Simulation summary

Calculations on the (010) surface of MnCu2Zn6 (C2/m) (5.7 Å film) with DFT (r2SCAN) (remark: not the ground state) yield a surface formation energy of 1.3 J/m^2. Calculations on S_Se in Sc3SiSe2 (Immm) (10% S substitution) with DFT (r2SCAN) yield a near-Fermi-level density of states (DOS, window half-width ≈ 0.4 eV) of 0.330 states/eV per atom. Calculations on V3RuTe6 (R-3) with DFT (r2SCAN) (remark: not the ground state) yield an E_f of -0.4 eV/atom. With DFT (r2SCAN), we obtain for Mo_V in Sn2VTa5 (P-4m2) (sublattice concentration 1/4) a near-Fermi-level density of states (DOS, window half-width ≈ 0.4 eV) of 0.962 states/eV per atom. Calculations on a vanadium-on-scandium substitution in ScYO2 (R-3m) (sublattice concentration 1/7) with DFT (r2SCAN) (remark: doubtful) yield a total magnetic moment per cell of 1.999 Bohr magnetons and a max. atomic spin moment m_s of 1.525 Bohr magnetons. With DFT (r2SCAN), we obtain for the (001) surface of Ti3Rh2Pt2 (C2/m) (12.6 Å film) an electron work function of 4.4 eV. With hybrid DFT (HSE06), we obtain for Cl_O (site 1 of 6) in monoclinic barium iridate (C2/m) (sublattice concentration 1/18) a total magnetic moment per cell of 3 Bohr magnetons and a max. atomic spin moment m_s of 0.663 Bohr magnetons. With DFT (PBEsol), we obtain for Pd5Pt2 (001) (C2/m) (18.2 Å thick layer) an electron work function of 4.9 eV. With hybrid DFT (HSE06), we obtain for neutral Vac_Nb (next to 2 Ge and 12 Nb) in Nb8Ge (Fmmm) (36-atom supercell, Ge-rich conditions) (remark: doubtful: it includes the strain energy of another functional's geometry) a formation energy of 2.3 eV. Calculations on Mg4Eu2SiGe3 (Amm2) with DFT (r2SCAN) yield a near-Fermi-level density of states (DOS, window half-width ≈ 0.4 eV) of 0.850 states/eV per atom, a spin polarization near the Fermi level of 74.59 %, a max. atomic spin moment m_s of 6.529 Bohr magnetons and a mixing enthalpy with respect to I4/mmm EuMg2Ge2 and I4/mmm EuMg2Si2 of 1.302 meV per atom. With DFT (r2SCAN), we obtain for a neutral Fe vacancy in FeGaAl (I4mm) (27-atom cell) an average outward breathing displacement of the defect's nearest neighbours of -0.040 Å and a maximum displacement of a host atom from its unrelaxed position of 0.104 Å. With DFT (PBEsol), we obtain for neutral Vac_La in Pt4MnLa2Si3 (P-4m2) (30-atom cell, μ_i = μ_i(pure element)) (remark: not the ground state) a formation energy of 4.5 eV. With DFT (r2SCAN), we obtain for RhLiS2 (P-3m1) a calculated band gap E_g of 1.1 eV. With DFT (PBEsol), we obtain for Zn2Ca2Sr (I4/mmm) a near-Fermi-level density of states (DOS, window half-width ≈ 0.2 eV) of 0.987 states/eV per atom. With DFT-LDA, we obtain for SnPd2Ag3 (C2) a near-Fermi-level density of states (DOS, window half-width ≈ 0.4 eV) of 0.371 states/eV per atom. With DFT-LDA, we obtain for a neutral Ru vacancy (14-fold site) in Ru6GeSi5 (Pmmm) (24-atom cell, from the pure elements) (remark: doubtful: it includes the strain energy of another functional's geometry) a formation energy of 2.2 eV. With DFT (r2SCAN), we obtain for Bi_Sb in Hf3Sb (P1) (sublattice concentration 1/8) a substitution energy E_sub of 1.2 eV. Calculations on neutral Vac_Se (site 3 of 3) in a sheet of GaIn3Se3S (supercell of 32 atoms) with DFT (PBEsol) (remark: doubtful) yield a valence band maximum below the vacuum level of 5.6 eV. Calculations on Ga2Mn2Si (P-3m1) with DFT (PBEsol) (remark: without LO-TO splitting) yield a highest-frequency Γ mode without LO–TO splitting of 398 cm-1. With AM05, we obtain for Mo6PtGa (Pm-3) a near-Fermi-level density of states (DOS, window half-width ≈ 0.4 eV) of 0.697 states/eV per atom. With PET-OMAD-S (machine-learned potential), we obtain for Zn2Hg3Te5 (100) (Imm2) (8.9 Å thick layer) a surface formation energy of 0.2 J/m^2. With MACE-MPA-0+D3(BJ) (machine-learned potential), we obtain for NbTaAl2O8 (P2) a Debye characteristic temperature from elastic data of 582.0 K. With r2SCAN+SOC, we obtain for Ti3Nb2C5 (100) (C2/m) (4.4 Å thick layer) a surface formation energy of 4.1 J/m^2. With DFT (r2SCAN), we obtain for Ga4N3P (11-20) (R3m) (6.7 Å thick layer) a surface formation energy of 1.0 J/m^2.